DFT results

## intermetallic Zr4CoNi3Bi4 [P-43m]
PBEsol results
bulk modulus: 121 GPa

## intermetallic Ca2Ir2Al3 [C2/m]
PET-MAD-S 1.6 (machine-learned potential) results
bulk modulus: 81 GPa

## CdHg2SSe2 [Cmc2_1]
Stillinger-Weber (force field) results
bulk modulus: 56 GPa

## InGa2PSb2 [Cm]
PET-OMAD-S (machine-learned potential) results
bulk modulus: 52 GPa